| Formula | Symmetry | System | experimental value | Theory | Result |
|---|---|---|---|---|---|
| AgZn2GaS4 | I-42m | - | - | DFT (r2SCAN) | crystal density 4.42 g cm⁻³; formation energy with respect to competing phases 10 meV per atom; cohesion energy 3.36 eV/atom |
| monoclinic AsNaS2 | P2_1/c, No. 14 | - | density 2.86 g/cm³ (monoclinic, directly measured density) | DFT (r2SCAN) | crystal density 2.85 g cm⁻³; formation energy with respect to competing phases -42 meV per atom; cohesion energy 3.17 eV/atom |
| tetragonal AlRh4Zn3 | I4/mmm, No. 139 | - | - | DFT (r2SCAN) | crystal density 9.95 g cm⁻³; formation energy with respect to competing phases 0 meV per atom; cohesion energy 4.38 eV/atom; electronic DOS g(EF) 0.38 per eV per atom |
| Fe4GaAl3 | P4/mmm | - | - | DFT (r2SCAN) | crystal density 6.07 g cm⁻³; formation energy with respect to competing phases 5 meV per atom; cohesion energy 4.25 eV/atom; electronic DOS g(EF) 0.21 per eV per atom |
| monoclinic LiNO2·H2O | P2_1/c, No. 14 | - | LiNO2(H2O) (phase not stated): density 1.615 g/cm³ (273 K) | r2SCAN+D4 | crystal density 1.69 g cm⁻³; formation energy with respect to competing phases 75 meV per atom |
| cubic CuLi2Sn | F-43m, No. 216 | - | - | DFT (r2SCAN) | crystal density 5.32 g cm⁻³; formation energy with respect to competing phases -11 meV per atom; cohesion energy 2.91 eV/atom; electronic DOS g(EF) 0.25 per eV per atom |
| Zr6Nb6C11 | C2/m | - | - | DFT (r2SCAN) | crystal density 7.08 g cm⁻³; formation energy with respect to competing phases 23 meV per atom; cohesion energy 7.65 eV/atom; electronic DOS g(EF) 0.27 per eV per atom |
| tetragonal ordered Mg0.8Cd0.2S | I-4m2, No. 119 | - | - | DFT (r2SCAN) | crystal density 2.65 g cm⁻³; formation energy with respect to competing phases 27 meV per atom; cohesion energy 3.75 eV/atom |
| Ho3Ga5O12 garnet | - | - | - | DFT (r2SCAN) | crystal density 7.51 g cm⁻³; formation energy with respect to competing phases -45 meV per atom |
| orthorhombic BaGaLaO4 | P2_12_12_1, No. 19 | - | - | DFT (r2SCAN) | crystal density 6.34 g cm⁻³; formation energy with respect to competing phases -27 meV per atom; cohesion energy 5.85 eV/atom |
| HfRu15 | P-6m2 | no spin | - | DFT (r2SCAN) | crystal density 12.67 g cm⁻³; cohesion energy 6.35 eV/atom; electronic DOS g(EF) 0.852 per eV per atom |
| WRh7 | Cmmm | - | - | DFT (r2SCAN) | crystal density 13.47 g cm⁻³; formation energy with respect to competing phases -4 meV per atom; cohesion energy 5.92 eV/atom; electronic DOS g(EF) 0.89 per eV per atom |
| orthorhombic CO2Ti3 | Fddd, No. 70 | - | - | DFT (r2SCAN) | crystal density 5.23 g cm⁻³; formation energy with respect to competing phases 51 meV per atom; cohesion energy 6.75 eV/atom; electronic DOS g(EF) 0.40 per eV per atom |
| La2In | P63/mmc | no spin | - | DFT (r2SCAN) | crystal density 6.62 g cm⁻³; cohesion energy 3.90 eV/atom; electronic DOS g(EF) 1.299 per eV per atom |
| orthorhombic BiInO4 | Cmmm, No. 65 | - | - | r2SCAN+rVV10 | crystal density 8.09 g cm⁻³; formation energy with respect to competing phases 24 meV per atom; cohesion energy 4.10 eV/atom |
| La4ZnTe3 | Cmmm | - | - | r2SCAN+rVV10 | crystal density 6.31 g cm⁻³; formation energy with respect to competing phases 28 meV per atom; cohesion energy 4.70 eV/atom; electronic DOS g(EF) 0.49 per eV per atom |
| tetragonal Cd8GaGe2P16Sn4V | I-4, No. 82 | no spin | - | r2SCANh | crystal density 4.66 g cm⁻³ |
| Bi4As2Se3 | P-3m1 | - | - | rev-vdW-DF2 | crystal density 8.01 g cm⁻³; formation energy with respect to competing phases 26 meV per atom |
| tetragonal LaRuSi3 | I4mm, No. 107 | - | - | DFT (r2SCAN) | crystal density 5.94 g cm⁻³; formation energy with respect to competing phases 4 meV per atom; cohesion energy 5.58 eV/atom; electronic DOS g(EF) 0.37 per eV per atom |
| WFe2 | P63/mmc | - | - | DFT (r2SCAN) | crystal density 12.68 g cm⁻³; formation energy with respect to competing phases 133 meV per atom; cohesion energy 5.63 eV/atom; electronic DOS g(EF) 0.66 per eV per atom |
| antiperovskite Ca3PbO | Pm-3m | - | - | DFT (r2SCAN) | crystal density 5.04 g cm⁻³; cohesion energy 4.15 eV/atom |
| BaPd5Sn3 | Cmcm | no spin | - | DFT (r2SCAN) | crystal density 8.73 g cm⁻³; cohesion energy 4.23 eV/atom; electronic DOS g(EF) 0.39 per eV per atom |
| orthorhombic Ge4Ni4Th3 | Immm, No. 71 | - | - | DFT (r2SCAN) | crystal density 9.94 g cm⁻³; formation energy with respect to competing phases -10 meV per atom; cohesion energy 5.51 eV/atom; electronic DOS g(EF) 0.63 per eV per atom |
| rhombohedral stannum indium sulfide | R3m, No. 160 | - | - | r2SCAN+rVV10 | crystal density 4.55 g cm⁻³; formation energy with respect to competing phases 17 meV per atom; cohesion energy 3.65 eV/atom |
| cubic ordered Cd0.75Zn0.25S | P-43m, No. 215 | - | - | DFT (r2SCAN) | crystal density 4.63 g cm⁻³; formation energy with respect to competing phases 13 meV per atom; cohesion energy 2.90 eV/atom |
| monoclinic C64CdO64Ru15 | C2/m, No. 12 | - | - | r2SCAN+rVV10 | crystal density 2.56 g cm⁻³; formation energy with respect to competing phases 265 meV per atom; cohesion energy 6.07 eV/atom |
| CrSn8Ge7F48 | Fmmm | - | - | r2SCAN0 | crystal density 3.53 g cm⁻³; formation energy with respect to competing phases 85 meV per atom |
| trigonal In4O7Rb2 | P-31m, No. 162 | - | density 6.04 g/cm³ (directly measured density) | DFT (r2SCAN) | crystal density 6.05 g cm⁻³; formation energy with respect to competing phases 13 meV per atom; cohesion energy 4.15 eV/atom |
| tetragonal Cl2Mg2O5Ti2 | I4/mmm, No. 139 | - | - | r2SCAN+rVV10 | crystal density 3.07 g cm⁻³; formation energy with respect to competing phases 134 meV per atom; cohesion energy 5.64 eV/atom |
| monoclinic Bi3S6Sb | P2_1/m, No. 11 | - | - | r2SCAN+D4 | crystal density 5.98 g cm⁻³; formation energy with respect to competing phases 30 meV per atom |
| orthorhombic AgSc2Se | Cmcm, No. 63 | - | - | DFT (r2SCAN) | crystal density 5.56 g cm⁻³; formation energy with respect to competing phases 38 meV per atom; cohesion energy 4.37 eV/atom; electronic DOS g(EF) 0.52 per eV per atom |
| C15 PrPt2 | - | - | - | DFT (r2SCAN) | crystal density 14.93 g cm⁻³; formation energy with respect to competing phases -56 meV per atom; electronic DOS g(EF) 0.26 per eV per atom |